First-principles data

r²SCAN predicts that Cu2SiSe3 (#9) (-2.4% (010) biaxial strain) has a calculated lowest direct band-gap energy E_dir of 0.868 eV.

r²SCAN gives SrRuO3 (#140) (+2.4% (100) biaxial strain) a magnetic moment per atom of 0.41 Bohr magnetons per atom. Experimentally, unstrained SrRuO3 (orthorhombic) has a saturation moment per atom of 0.28 μB (low temperature).

WC gives CuCdHgGaS4 (#82) (remark: doubtful: it includes the strain energy of another functional's geometry) a ΔH_f of -0.49 eV per atom.

r²SCAN gives TaCo2Al5 (I4/mmm) (at 6 GPa) an elastic constant C33 of 302.1 GPa, an elastic constant C44 of 140.4 GPa, a VRH Poisson's ratio of 0.217, a polycrystalline longitudinal sound velocity of 7.206 km s⁻¹, a S-wave velocity of the polycrystalline material of 4.334 km s⁻¹ and a Debye temperature from elastic constants of 606.5 K.

r²SCAN predicts that CaRuFeP2 (#119) has an average volume per atom of 15.3 Å3/atom.

r²SCAN gives In2B4PSb5 (Cm) a ΔH_f of 0.29 eV per atom.

HSE predicts that Pb3O4 (#55) (at p = 9 GPa) has an a-axis lattice constant of 6.545 Å, a lattice constant b of 9.557 Å, a c of 3.350 Å, a density of 10.87 g/cc, a mean distance to the closest neighbouring atom of 2.196 Å and a shortest Pb nearest-neighbour distance of 2.116 Å. In the lab, Pb3O4 (P42/mbc) at ambient pressure shows a density of 9070 kg/m³ (293 K).

r²SCAN predicts that Fe3Au8 (C2/m) (spins ferromagnetic) (remark: doubtful: the average over energy may be far from the value at the Fermi level itself, and can even change the other way) has a DOS near E_F (about ±0.4 eV) of 0.519 states/eV per atom.

HSEsol predicts that Ni5PbGe (#123) has a calculated E_gap of 0.00 eV.

r²SCAN gives Cu2ZnSiSe2Te2 (#5) a ΔH_f of -0.35 eV per atom.

r²SCAN gives LiMgFeO3 (#44) (+1.5% axial strain in the [001] direction) a m_e* of 3.44 m₀.

r²SCAN predicts that Cu2TiN2 (#164) has a DOS near E_F (about ±0.2 eV) of 0.183 states/eV per atom.

GGA-PBEsol predicts that Sr3Mg4Y (#123) has a ΔH_f of -0.06 eV per atom.

GGA-PBEsol predicts that NbW2Mo4 (#12) (-0.8% axial strain in the [001] direction) (remark: doubtful) has a total energy per atom referenced to zero strain of 1.061 meV per atom.

LDA+U gives Nb2AgO6 (#2) (remark: doubtful: a missing or small moment may come from starting with too little spin, or none) a DOS near E_F (about ±0.2 eV) of 0.287 states/eV per atom.

r²SCAN gives SrMgS2O8 (#148) a calculated E_gap of 7.10 eV.

rev-vdW-DF2 gives YAl6BN8 (#156) a m_e* of 1.56 m₀.

r²SCAN predicts that Ni2AuBi (F-43m) has a calculated E_gap of 0.00 eV.

PBEsol+SOC predicts that Nd2AlNO3 (I4mm) has a calculated E_gap of 0.00 eV.

TASK gives MgCd2Hg2Te5 (#119) a calculated lowest direct band-gap energy E_dir of 1.034 eV.

HSE gives ordered Ni3Sn0.25Si0.75 (#123) a DOS near E_F (about ±0.4 eV) of 0.407 states/eV per atom.

r2SCAN+D3(BJ) gives C4HN5 (P21/c) a shortest C nearest-neighbour distance of 1.154 Å and a longest C–neighbour distance in the first coordination sphere of 1.413 Å.

vdW-DF2 gives COS (#160) an elastic constant C33 of 35.38 GPa, an elastic constant C44 of 2.23 GPa and a VRH Poisson's ratio of 0.298.

r2SCAN+rVV10 predicts that ScSb3Se4Te2 (#8) (-2% axial strain in the [010] direction) has a directionally averaged hole effective mass (harmonic mean) of 0.595 m₀.